Computed values

rock-salt MgO, zinc substitutional on magnesium, charge +1, spin 1/2, about D2h symmetry, nucleus: Mg with 6 O at 2.06 to 2.23 Å, 2.23 Å from the atom with the most spin, mean of 2 alike / HSE06 (remark: the isotropic part lacks core polarization) / isotropic ²⁵Mg hyperfine coupling a 1.59 MHz / axial ²⁵Mg hyperfine coupling b (A∥ = a + 2b) -0.28 MHz
monoclinic HfO2 (P21/c), Mg on Hf's site next to W on Hf's site, charge +1, spin 1/2, about C1 symmetry, nucleus: Mg with 7 O at 2.01 to 2.41 Å, part of the defect, 2.16 Å from the atom with the most spin / DD-PBE0 on HSE06 geometries (remark: this charge is never the stable one; the isotropic part lacks core polarization) / isotropic ²⁵Mg hyperfine coupling a 2.15 MHz / axial ²⁵Mg hyperfine coupling b (A∥ = a + 2b) -0.25 MHz
4H-SiC (P63mc), Mg on Si's site next to P on Si's site, 4H polytype, charge 0, spin 1/2, on the quasi-cubic site of Si and the quasi-cubic site of Si, about C1 symmetry, nucleus: Mg with 4 C at 2.06 to 2.19 Å, part of the defect, 2.19 Å from the atom with the most spin / PBEsol on HSE06 geometries (remark: the isotropic part lacks core polarization) / isotropic ²⁵Mg hyperfine coupling a 2.34 MHz / axial ²⁵Mg hyperfine coupling b (A∥ = a + 2b) -2.44 MHz
monoclinic Ga$_2$O$_3$, magnesium–magnesium complex (Mg$_{Ga}$–Mg$_{Ga}$), charge +1, spin 3/2, on the Ga site with 6 O at a mean 2.00 Å and the Ga site with 6 O at a mean 2.00 Å, about C1 symmetry, nucleus: Mg with 6 O at 1.97 to 2.15 Å, part of the defect, 2.15 Å from the atom with the most spin / HSE06 (remark: the isotropic part lacks core polarization) / isotropic ²⁵Mg hyperfine coupling a 1.29 MHz / axial ²⁵Mg hyperfine coupling b (A∥ = a + 2b) 0.08 MHz
β-Si$_3$N$_4$, magnesium–hafnium complex (Mg$_{Si}$–Hf$_{Si}$), charge -1, spin 1/2, about Cs symmetry, nucleus: Mg with 4 N at 1.90 to 2.01 Å, part of the defect, 2.01 Å from the atom with the most spin / DD-PBE0 on HSE06 geometries (remark: the isotropic part lacks core polarization) / isotropic ²⁵Mg hyperfine coupling a 2.63 MHz / axial ²⁵Mg hyperfine coupling b (A∥ = a + 2b) -0.20 MHz
wurtzite AlN (P6$_3$mc), magnesium–calcium complex (Mg$_{Al}$–Ca$_{Al}$), charge 0, spin 1, about Cs symmetry, nucleus: Mg with 4 N at 2.00 to 2.06 Å, part of the defect, 3.3 Å from the atom with the most spin / HSE06 (remark: the ground state is unsure; the isotropic part lacks core polarization) / isotropic ²⁵Mg hyperfine coupling a 2.23 MHz / axial ²⁵Mg hyperfine coupling b (A∥ = a + 2b) -0.19 MHz
cubic diamond (C), magnesium–aluminum complex (Mg$_{C}$–Al$_{C}$), charge 0, spin 1/2, about Cs symmetry, nucleus: Mg with 9 C at 1.82 to 2.09 Å and 1 Al at 2.16 Å, part of the defect, 3.59 Å from the atom with the most spin / DD-PBE0 on HSE06 geometries (remark: the isotropic part lacks core polarization) / isotropic ²⁵Mg hyperfine coupling a 1.39 MHz / axial ²⁵Mg hyperfine coupling b (A∥ = a + 2b) -0.76 MHz